1. Cd2Hg3ZnS6 in P3m1, trigonal, Cl replacing S (Cl_S) (site 5 of 6), 1-in-24 replacement: HSE06 (remark: doubtful: it includes the strain energy of another functional's geometry) substitution energy 0.30 eV
2. Y6CuSe3S2 in C2/m, monoclinic, C replacing S (C_S), 1-in-8 replacement: HSE06 (remark: doubtful: it includes the strain energy of another functional's geometry) substitution energy 3.37 eV
3. Sc5Ga3 in C2/m, monoclinic, In replacing Ga (In_Ga) (site 2 of 2), 1-in-12 replacement: r2SCAN substitution energy 0.47 eV
4. Ca2Cu3Ge in P63/mmc, Si substituting for Ge, 1 in 6: r2SCAN+D3(BJ)-ATM substitution energy 0.09 eV
5. Pd3CuSe6 in R3, rhombohedral, Cl replacing Se (Cl_Se) (site 1 of 2), 1-in-24 replacement: TM (remark: doubtful: it includes the strain energy of another functional's geometry) substitution energy -0.23 eV
6. AgNCO in P21/m, As substituting for Ag, 1 in 8: rVV10 substitution energy 1.60 eV
7. L12 Pt3Ag in Pm-3m, cubic, Nb replacing Pt (Nb_Pt), 1-in-24 replacement: SevenNet-l3i5 (machine-learned potential) substitution energy -1.96 eV
8. Cu2Sb-type MnAlGe in P4/nmm, tetragonal, Fe replacing Al (Fe_Al), 1-in-8 replacement: PBEsol substitution energy 0.69 eV
9. Pt2Si3 in P63/mmc, hexagonal, Ga replacing Si (Ga_Si) (6-fold site), 1-in-24 replacement: HSE06 substitution energy -0.65 eV
10. ScZrGa4 in F-43m, cubic, Ti replacing Zr (Ti_Zr), 1-in-4 replacement: PBEsol substitution energy 0.69 eV
11. D022 VAl3 in I4/mmm, tetragonal, Pt replacing Al (Pt_Al) (site 1 of 2), 1-in-27 replacement: WC (remark: doubtful: it includes the strain energy of another functional's geometry) substitution energy -0.25 eV
12. FeCo3Ni in R3m, Mn substituting for Fe, 1 in 7: PBEsol (remark: doubtful) substitution energy -0.14 eV
13. ScCu2Si2 in I4/mmm, tetragonal, Ti replacing Sc (Ti_Sc), 1-in-5 replacement: SG4 substitution energy 1.11 eV
14. Ba2ZrCrO6 in Fm-3m, cubic, Mo replacing Cr (Mo_Cr), 1-in-4 replacement: r2SCAN+rVV10 substitution energy -2.06 eV
15. WTiSi3C5 in P3m1, trigonal, N replacing C (N_C) (next to 1 Si and 3 Ti), 1-in-20 replacement: optB86b-vdW (remark: doubtful: it includes the strain energy of another functional's geometry) substitution energy -2.79 eV
16. Pb7S4Se3 in P1, triclinic, Te replacing Se (Te_Se) (site 2 of 3), 1-in-6 replacement: HSE06 (remark: doubtful: it includes the strain energy of another functional's geometry) substitution energy 0.62 eV
17. Ca2SnO4 in Pbam, Re substituting for Sn, 1 in 4: LDA (remark: doubtful: it includes the strain energy of another functional's geometry) substitution energy 1.69 eV
18. TaMnGe in P-62m, Nb substituting for Ta, 1 in 9: r2SCAN (remark: doubtful: it includes the strain energy of another functional's geometry) substitution energy -0.66 eV
19. InGa5P2As4 in Pmm2, Sn substituting for Ga (site 1 of 5), 1 in 10: HSE06 (remark: doubtful: it includes the strain energy of another functional's geometry) substitution energy 1.84 eV
20. Zr2NiCu3Si4 in P-4m2, Pd substituting for Cu (site 1 of 3), 1 in 12: r2SCAN substitution energy -0.49 eV
21. VMnRuCo in F-43m, Cu substituting for Mn, 1 in 8: PBEsol substitution energy 0.12 eV
22. Ti6Pt7Al16 in Fm-3m, cubic, Pd replacing Pt (Pd_Pt) (site 1 of 2), 1-in-7 replacement: r2SCAN substitution energy 0.87 eV
23. Mg3CdO4 in Pmn21, Ga substituting for Mg (site 1 of 2), 1 in 12: HSE06 (remark: doubtful: it includes the strain energy of another functional's geometry) substitution energy 2.48 eV
24. Mg2Rh5ZnB2 in P4/mbm, tetragonal, Cd replacing Mg (Cd_Mg), 1-in-8 replacement: AM05 (remark: doubtful: it includes the strain energy of another functional's geometry) substitution energy 1.02 eV
25. La6Sn2NO in Fm-3m, cubic, Al replacing Sn (Al_Sn), 1-in-8 replacement: PBEsol (remark: doubtful) substitution energy 1.29 eV
26. NaCl-type SrO, Ca replacing Sr (Ca_Sr), 1-in-16 replacement: WC (remark: doubtful: it includes the strain energy of another functional's geometry) substitution energy -0.19 eV
27. orthorhombic perovskite CdSnO3, Bi replacing Sn (Bi_Sn), 1-in-8 replacement: PBEsol substitution energy 2.59 eV
28. MgLa4Zn in P4/mmm, Ca substituting for Mg, 1 in 4: MS0 (remark: doubtful: it includes the strain energy of another functional's geometry) substitution energy 0.76 eV
29. LaAgO in P4/nmm, tetragonal, Au replacing Ag (Au_Ag), 1-in-8 replacement: PBEsol substitution energy -0.70 eV
30. CoPtNi3Al5 in P4mm, tetragonal, Hg replacing Al (Hg_Al) (site 5 of 5), 1-in-20 replacement: r2SCAN+rVV10 substitution energy 2.19 eV
31. Hf5Si3 in P63/mcm, hexagonal, Pb replacing Si (Pb_Si), 1-in-12 replacement: HSE06 (remark: doubtful: it includes the strain energy of another functional's geometry) substitution energy 2.21 eV
32. C15 TiCr2, Ga replacing Ti (Ga_Ti), 1-in-8 replacement: r2SCAN+rVV10 substitution energy 0.59 eV